Compound  Space group  System  Method  Remark  Result
tetragonal ScPt$_{2}$Si$_{2}$  P4/nmm  (1 0 0) surface, 7.7 Å thick  DFT-HSE06  -  average DOS within approximately ±0.2 eV of the Fermi level 0.494 states/eV per atom
cubic MgPt$_{3}$  Pm$\bar{3}$m  (1 1 1) surface, 11.3 Å thick  DFT-HSE06  -  calculated bandgap 0.00 eV
Cs2NaMnH6  P-3m1  -  DFT-PBEsol  -  calculated largest energy gap near the Fermi level 0.883 eV; calculated E$_{gap}$ (HOMO-LUMO) 0.050 eV
cubic Cu$_{3}$AsS$_{4}$  P$\bar{4}$3m  substitutional Mg on the As site (Mg$_{\mathrm{As}}$), 1 in every 4 substituted  DFT-r2SCAN  -  cell length a 5.266 Å; mean dopant–neighbour distance over the 4 closest atoms 2.431 Å; relative change in mean atomic volume 0.563 %
GeTiTe$_{3}$  -  substitutional I on the Te site (I$_{\mathrm{Te}}$) in a sheet, 1 in every 24 substituted  DFT-PBEsol  -  workfunction 4.48 eV
trigonal ordered Zr$_{0.75}$Ti$_{0.25}$As  P3m1  (11$\bar{2}$0) surface, 9.3 Å thick  DFT (LDA)  -  workfunction 4.23 eV
MgHgZn3Te5  Cm  neutral Mg-on-Zn antisite (site 3 of 3), 30-atom cell, from the pure elements  AM05  doubtful: it includes the strain energy of another functional's geometry  formation enthalpy -0.79 eV
Hf$_{3}$TiS$_{4}$Se$_{4}$  -  substitutional Te on the S site (Te$_{\mathrm{S}}$) (site 4 of 4) in a sheet, 1 in every 12 substituted  DFT-HSE06  -  EA 5.13 eV
cubic PdAl  P2$_{1}$3  (1 1 0) surface, 6.9 Å thick  DFT-PBEsol  -  average DOS within approximately ±0.2 eV of the Fermi level 0.444 states/eV per atom
TiFe3Al2  P4/mmm  neutral Al vacancy, 24-atom cell  DFT-r2SCAN  -  average DOS within approximately ±0.4 eV of the Fermi level 0.594 states/eV per atom; spin polarization around the Fermi energy -42.00 %; total spin magnetic moment of the cell 12.35 μB; largest local spin magnetic moment μ$_{spin}$ 2.394 μB
rhombohedral Co$_{3}$Sn$_{2}$Se$_{2}$  R$\bar{3}$m  substitutional Te on the Se site (Te$_{\mathrm{Se}}$), 1 in every 8 substituted  PET-OMat-S (machine-learned potential)  -  substitution energy E$_{sub}$ 0.88 eV
orthorhombic MgZrTiO$_{5}$  Cmc2$_{1}$  substitutional Sc on the Ti site (Sc$_{\mathrm{Ti}}$), 1 in every 6 substituted  DFT-PBEsol  -  total spin magnetic moment of the cell 1 μB; largest local spin magnetic moment μ$_{spin}$ 0.319 μB
GdCuO2  P63/mmc  Sc substituting for Gd, 1 in 8  DFT-PBEsol  -  cell length a 3.543 Å; length of lattice vector c 11.25 Å; mean dopant–neighbour distance over the 6 closest atoms 2.160 Å; relative change in mean atomic volume -2.586 %
rhombohedral NaRhSe$_{2}$  R$\bar{3}$m  substitutional Cr on the Rh site (Cr$_{\mathrm{Rh}}$), 1 in every 7 substituted  DFT (LDA)  -  total spin magnetic moment of the cell 3 μB; largest local spin magnetic moment μ$_{spin}$ 2.904 μB
FrSeO2F  P21/m  (010) surface, 13.2 Å film  DFT-HSE06  -  calculated direct gap E$_{g}$,dir 5.149 eV
NiPdAuZn3  I4/mmm  -  DFT (LDA)  doubtful: it includes the strain energy of another functional's geometry  E$_{f}$ -0.34 eV per atom
monoclinic La$_{2}$NiAgZn  P2$_{1}$/m  -  DFT-HSE06  -  average DOS within approximately ±0.2 eV of the Fermi level 0.659 states/eV per atom
tetragonal LaCu$_{2}$Zn$_{4}$  I4/mmm  -  DFT-HSE06  -  average DOS within approximately ±0.2 eV of the Fermi level 0.248 states/eV per atom
tetragonal SrNiGeN  P4/nmm  -  DFT-r2SCAN  -  cell length a 3.792 Å; length of lattice vector c 9.081 Å; volumetric mass density 5.926 g/cc; mean nearest-neighbour distance 2.146 Å; smallest interatomic separation 1.814 Å
hexagonal Ti$_{2}$RhPtGa$_{2}$  P$\bar{6}$m2  -  WC  -  average DOS within approximately ±0.4 eV of the Fermi level 0.644 states/eV per atom
hexagonal Ba$_{3}$Al$_{5}$  P6$_{3}$/mmc  substitutional Ge on the Al site (Ge$_{\mathrm{Al}}$) (3-fold site), 1 in every 20 substituted  PET-OMat-S (machine-learned potential)  -  substitution energy E$_{sub}$ -0.73 eV
rhombohedral TaVMo$_{2}$O$_{11}$  R3m  isolated sheet, N = 2 layers  vdW-DF-C09  doubtful  EA 7.46 eV
hexagonal Pd$_{6}$InBi$_{2}$  P$\bar{6}$2m  -  DFT-HSE06  -  average DOS within approximately ±0.2 eV of the Fermi level 0.149 states/eV per atom
orthorhombic Sc$_{3}$Ir$_{2}$Cu  Cmmm  (1 0 0) surface, 9.1 Å thick  r2SCAN+SOC  -  calculated bandgap 0.00 eV